Computed values

compound & symmetry & system & experimental value & theory & result \\
\hline
Pd3Pt5Se8 & Pmmm & - & - & HSE06 & atomic volume 21.7 A^3/atom \\
H5 Li4 Rh1 & No. 87 & - & - & PBEsol & ω$_{log}$ 48.2 meV; clean-limit London penetration depth 55 nm; ξ$_{0}$ (clean limit) 128 nm; Fermi-surface variation of the superconducting energy gap Δ 85 %; λ$_{ep}$⟨(ħω)²⟩ 3449 meV² \\
Na2Ca2N & P-3m1 & - & - & r2SCAN+rVV10 & shear modulus μ 9 GPa; elastic modulus (E) 24 GPa \\
CuAlSi2P4 & I-4 & - & - & r²SCAN & atomic volume 18.5 A^3/atom \\
Y2CS & Fd-3m & - & - & HSE06 & enthalpy of formation -1.44 eV per atom \\
Al3 As1 S3 & No. 8 & - & - & r²SCAN & atomic volume 22.5 A^3/atom \\
(110) B2 Ta5 W4 surface & No. 127 & - & - & r²SCAN & E$_{surf}$ 3.11 J/m² \\
anatase TiO$_{2}$ & - & temperature: 300 & TiO2 (anatase, I41/amd): thermal conductivity = 5.7 W/(m K) (300 nm polycrystalline sputtered film, through-thickness, electrical conductivity below 3 S/m, pulsed light heating thermoreflectance) & Boltzmann equation in r2SCAN & κ$_{l}$,avg at room temperature (r²SCAN) 9.9 W m⁻¹ K⁻¹; lattice thermal conductivity along the least conductive direction at room temperature (BTE, r2SCAN) 5.79 W m⁻¹ K⁻¹; ratio of maximum to minimum directional lattice thermal conductivity at room temperature from the Boltzmann transport equation with the r2SCAN functional 2.06; r2SCAN BTE mode-averaged phonon linewidth normalized by frequency at room temperature 3.90 %; wave-like tunneling fraction of the lattice thermal conductivity at room temperature from the Boltzmann transport equation with r2SCAN 6.00 % \\
Al3 C7 Hf4 Zr1 & No. 156 & - & - & r²SCAN & atomic volume 12.2 A^3/atom \\
(21-30) As3 B1 Nb4 surface & No. 194 & - & - & PBEsol & E$_{vac}$ − E$_{F}$ 4.25 eV \\
Ag1 Ba3 Bi4 O12 & No. 139 & - & - & r²SCAN & atomic volume 15.8 A^3/atom \\
S3 Sn13 Te10 & No. 146 & temperature: 300 & - & Boltzmann equation in r2SCAN+rVV10 & average κ$_{L}$ at room temperature (BTE, r2SCAN) 0.71 W m⁻¹ K⁻¹; lattice thermal conductivity along the least conductive direction at room temperature (BTE, r2SCAN) 0.59 W m⁻¹ K⁻¹; ratio of maximum to minimum directional lattice thermal conductivity at room temperature from the Boltzmann transport equation with the r2SCAN functional 1.31; r2SCAN BTE mode-averaged phonon linewidth normalized by frequency at room temperature 8.00 %; wave-like tunneling fraction of the lattice thermal conductivity at room temperature from the Boltzmann transport equation with r2SCAN 51.69 % \\